α-cristobalite SiO₂(101) with 4.9 Q3 silanols (single Si-OH) per nm², reaction O-Hf(C5H5)(NMe2)(OH)* + H2O → O-Hf(C5H5)(OH)2* + HNMe2 (co-reactant's ligand exchange; following O-H* + HfCp(NMe2)3 → O-Hf(C5H5)(NMe2)2* + HNMe2 and then O-Hf(C5H5)(NMe2)2* + H2O → O-Hf(C5H5)(NMe2)(OH)* + HNMe2; the grafted Hf is bonded to one O of the surface), 1.63 nm² supercell
functional: r²SCAN+rVV10
TS distance between the Hf and O atoms that become bonded: 2.24 Å
TS distance between the H and O atoms that become bonded: 1.76 Å
TS distance between the H and N atoms that become bonded: 1.55 Å
transition-state interatomic distance of the O–H bond broken in the reaction, smaller of two values: 0.98 Å
TS bond length of the longer of the two O–H bonds that are cleaved: 1.07 Å
R(Hf-N) in the transition-state geometry, bond broken: 2.20 Å